Relaxed structures from a DFT study of the aqueous cleavage of the Si-O bond of Si(OSiH3)(OH)2-OSiH3 (a cluster model of SiO2) by HF2⁻; 6 further explicit waters

They can include metastable forms and fragments. Learned potentials proposed many of the starting structures.

The reactants' complex (2 F, 21 H, 10 O and 3 Si atoms, charge -1, singlet), relaxed in B3LYP-D4 in a continuum of water:
36
pbc="F F F"
O -1.708 0.273 0.448
Si -1.275 -1.19 -0.127
O 0.215 -1.222 -0.787
O -2.322 -1.559 -1.31
Si -2.824 -1.295 -2.856
O -1.365 -2.309 1.051
Si -1.977 -2.735 2.52
F 1.151 2.844 0.838
F 2.244 -0.932 0.703
O -0.359 1.332 2.423
O -0.72 2.502 -1.043
O 1.214 -0.814 3.112
O 0.546 0.751 -2.765
O 2.95 1.373 0.217
O 3.125 1.432 -2.384
H -1.229 1.784 -0.614
H 1.024 -1.128 -0.192
H -4.068 -2.071 -3.066
H -3.092 0.149 -3.063
H -1.784 -1.748 -3.811
H -2.25 -1.525 3.332
H -0.985 -3.592 3.206
H -3.237 -3.493 2.324
H 0.237 1.926 1.902
H 0.222 0.603 2.751
H 3.059 1.432 -0.791
H 0.087 1.453 -2.24
H -0.013 2.699 -0.38
H 1.658 -0.903 2.228
H -1.216 0.655 1.244
H 0.49 -0.03 -2.172
H 2.153 2.032 0.494
H 2.662 0.4 0.431
H 1.928 -0.622 3.737
H 2.179 1.21 -2.615
H 3.28 2.319 -2.743

The products' complex (2 F, 21 H, 10 O and 3 Si atoms, charge -1, singlet), relaxed in B3LYP-D4 in a continuum of water:
36
pbc="F F F"
O 0.472 0.545 1.725
Si -0.893 1.215 1.165
O -1.524 0.517 -0.145
O -0.617 2.77 0.867
Si -0.794 4.141 -0.031
O 0.186 -1.868 2.675
Si -0.977 -2.249 3.786
F -1.987 1.131 2.353
F 0.377 -3.213 0.628
O 1.968 -2.147 -1.207
O 2.006 2.097 -2.022
O 2.605 0.279 -0.101
O -1.492 -1.995 -0.741
O -0.5 1.205 -2.691
O -0.034 -1.439 -3.054
H 0.41 -0.377 2.122
H -1.513 -0.49 -0.307
H 0.513 4.482 -0.639
H -1.805 3.922 -1.092
H -1.23 5.232 0.869
H -2.322 -2.306 3.158
H -0.695 -3.563 4.42
H -0.956 -1.185 4.817
H 0.281 -2.458 1.83
H 1.333 -1.93 -1.923
H 1.412 -2.579 -0.51
H 2.001 2.971 -1.605
H 2.254 1.462 -1.296
H 2.396 -0.603 -0.505
H 1.911 0.401 0.581
H -1.073 -1.922 -1.628
H -0.823 -2.492 -0.197
H 0.389 1.576 -2.464
H -0.929 1.055 -1.823
H -0.162 -1.73 -3.969
H -0.186 -0.456 -3.045

An intermediate (2 F, 21 H, 10 O and 3 Si atoms, charge -1, singlet), relaxed in B3LYP-D4 in a continuum of water:
36
pbc="F F F"
O -1.692 0.892 0.463
Si -1.062 -0.655 0.703
O 0.482 -1.065 0.171
O -1.889 -1.751 1.659
Si -1.9 -2.125 3.257
O -1.814 -1.202 -0.749
Si -2.864 -2.399 -1.08
F 3.101 1.485 -1.316
F -0.274 -0.024 2.177
O 1.595 1.964 2.158
O -0.734 2.262 -1.748
O 1.44 3.285 -0.3
O 1.202 0.724 -3.039
O 0.873 -1.885 -2.399
O 2.683 0.14 0.63
H -1.158 1.732 -1.035
H 0.533 -1.441 -0.744
H -0.564 -2.564 3.733
H -2.364 -0.988 4.09
H -2.853 -3.251 3.428
H -2.344 -3.741 -0.7
H -3.105 -2.406 -2.547
H -4.179 -2.212 -0.407
H 0.801 1.393 2.243
H 1.422 2.547 1.383
H 1.012 -0.946 -2.701
H 0.434 1.208 -2.652
H -0.025 2.75 -1.272
H 2.129 2.711 -0.725
H -1.447 1.517 1.161
H 1.811 -0.381 0.451
H 1.955 0.995 -2.46
H 1.741 -2.307 -2.483
H 1.752 4.196 -0.401
H 2.403 0.837 1.31
H 2.899 0.706 -0.26

An intermediate (2 F, 21 H, 10 O and 3 Si atoms, charge -1, singlet), relaxed in B3LYP-D4 in a continuum of water:
36
pbc="F F F"
O -1.312 0.2 0.408
Si -0.706 -1.341 0.203
O 0.526 -1.651 -0.913
O -1.178 -2.574 1.227
Si -0.619 -3.2 2.638
O -1.909 -1.704 -0.971
Si -2.811 -3.033 -1.235
F 2.407 2.271 2.668
F 0.601 -0.938 1.403
O -0.273 2.363 1.781
O -1.599 1.754 -1.842
O 0.232 3.563 -0.68
O 0.564 0.319 -2.877
O 2.697 0.626 0.957
O 2.237 1.851 -1.421
H -1.612 1.163 -1.051
H 1.418 -1.571 -0.545
H 0.774 -3.698 2.509
H -0.686 -2.219 3.749
H -1.497 -4.349 2.974
H -3.864 -3.226 -0.202
H -1.997 -4.278 -1.295
H -3.494 -2.873 -2.547
H 0.6 2.341 2.217
H -0.111 2.873 0.954
H 2.551 1.052 0.07
H -0.248 0.83 -2.642
H -1.072 2.521 -1.534
H 0.416 4.506 -0.803
H -0.827 0.823 0.996
H 0.533 -0.458 -2.273
H 2.567 1.564 1.918
H 1.932 0.016 1.091
H 1.044 3.082 -0.974
H 3.017 2.122 -1.928
H 1.695 1.274 -2.029

An intermediate (2 F, 21 H, 10 O and 3 Si atoms, charge -1, singlet), relaxed in B3LYP-D4 in a continuum of water:
36
pbc="F F F"
O 1.296 1.005 0.766
Si -0.327 1.308 0.759
O -1.227 0.994 -0.586
O -1.098 1.637 2.185
Si -1.56 2.963 3.046
O -0.628 -0.582 1.346
Si -1.42 -1.004 2.767
F -0.114 2.92 0.342
F 0.3 -2.398 -0.025
O 1.686 -1.849 -2.209
O 2.367 -1.447 1.402
O 2.414 0.825 -1.825
O -1.842 -1.508 -1.484
O 0.016 1.687 -2.99
O -0.414 -0.956 -3.829
H 1.634 0.125 1.062
H -1.503 0.065 -0.797
H -2.221 2.468 4.276
H -0.383 3.786 3.416
H -2.515 3.79 2.27
H -0.691 -0.517 3.955
H -2.817 -0.524 2.759
H -1.414 -2.488 2.767
H -0.25 -1.349 0.762
H 2.333 -2.552 -2.368
H 1.196 -2.11 -1.387
H 3.211 -1.52 0.933
H 1.725 -1.961 0.86
H 2.249 -0.134 -1.975
H 2.102 0.973 -0.906
H -1.454 -1.35 -2.376
H -1.136 -1.993 -1.006
H 0.93 1.481 -2.683
H -0.515 1.559 -2.173
H 0.377 -1.352 -3.399
H -0.306 0.008 -3.654
